DFT results

[hybrid DFT (HSE06)] Ti2Pt2Ni2InAl [P-4m2]: volume = 14.6 Å³ per atom
[DFT (PBEsol)] Cs2ZrBr5I [I4mm] (remark: without LO-TO splitting): top zone-centre optical mode = 225 cm⁻¹
[MACE-MPA-0 (machine-learned potential)] Sc4TiC4 [I4/m]: lowest zone-center optical phonon frequency (negative if imaginary) = 217.9 cm⁻¹
[AM05] LaHf2Hg3In6 [C2/m]: density of electronic states g(E) within roughly 0.4 eV on either side of the Fermi level = 0.435 states/eV per atom
[AM05] CoCaGeSi2 [I4mm] (remark: doubtful: it includes the strain energy of another functional's geometry): formation energy per atom = -0.52 eV atom⁻¹
[DFT (r2SCAN)] Mg3SSe2 [Immm], (001) biaxial strain, ε = -1%: theoretical band gap Eg = 2.56 eV
[optB86b-vdW] As2Se3 [P-3m1], (0001) biaxial strain, ε = +1.6%: lowest zone-center optical phonon frequency (negative if imaginary) = 58.89 cm⁻¹
[r2SCAN+D3(BJ)] TiHf4S6Se4 [P3m1]: formation energy per atom = -1.69 eV atom⁻¹
[DFT (PBEsol)] Ru2TiSb [P4/mmm]: theoretical band gap Eg = 0.00 eV
[hybrid DFT (HSE06)] CoIrV [P6_3/mmc], (0001) biaxial strain, ε = -0.75%: theoretical band gap Eg = 0.00 eV
[TASK] RbYSnBr6 [P312]: theoretical direct gap Eg,dir = 4.703 eV
[HLE17] Zn2SrBa3As2Sb2 [Pm]: electron effective mass = 0.30 m_e